Simulation summary

Within HSE06, the AgGaSe2(103) [I-42d]/CuGaTe2(103) [I-42d] interface (remark: not checked against measurements) is found to have a valence band offset Ev(AgGaSe2) − Ev(CuGaTe2) of -0.83 eV and a conduction band offset Ec(AgGaSe2) − Ec(CuGaTe2) of -0.64 eV.

Within r2SCAN+rVV10, PdGe(111) [Pnma] grown on ThO2(111) [Fm-3m] (remark: this method failed a lab check: work of separation) is found to have a separation work of 0.91 J m⁻².

Within r2SCAN+rVV10 with HSE06 band edges, the MoSe2(0001) [P63/mmc]/Li2O(111) [Fm-3m] interface is found to have a valence band offset Ev(MoSe2) − Ev(Li2O) of 0.31 eV and a conduction band offset Ec(MoSe2) − Ec(Li2O) of -4.95 eV.

Within r2SCAN+rVV10 with HSE06 band edges, the ZnSnP2(100) [I-42d]/BeTe(100) [F-43m] interface, coincidence cell 2 (remark: not checked against measurements) is found to have a valence band offset Ev(ZnSnP2) − Ev(BeTe) of 0.30 eV and a conduction band offset Ec(ZnSnP2) − Ec(BeTe) of -0.36 eV.